Computed values

| Formula | Symmetry | System | Theory | Result |
|---|---|---|---|---|
| LaPt4Ga6 | P-6m2, No. 187 | substitutional Au on the Pt site (Au_{Pt}) (8-fold site), 1 in every 12 substituted | MACE-MPA-0 (machine-learned potential) | substitution energy E_sub 0.93 eV |
| MnCo2 | Fd-3m, No. 227 | substitutional Cr on the Mn site (Cr_{Mn}), 1 in every 8 substituted | HSE06 | electronic density of states near the Fermi level (within about 0.4 eV) 0.352 states/eV per atom; DOS spin polarization near EF -29.95 %; cell spin magnetic moment 63.39 Bohr magnetons; maximum spin magnetic moment on a single atom 4.127 Bohr magnetons |
| K2MgCoH6 (11-20) | P-3m1, No. 164 | film 5.7 angstroms in thickness | PBEsol | specific surface energy 0.29 J/m2 |
| Y3NiAlS7 | P63 | P substituting for S (site 3 of 3), 1 in 14 | r2SCAN | length of lattice vector a 9.552 Å; unit cell dimension c 6.193 Å; ⟨dNN⟩ (dopant site, 5-fold coordination) 2.639 Å; volume change per atom 0.102 % |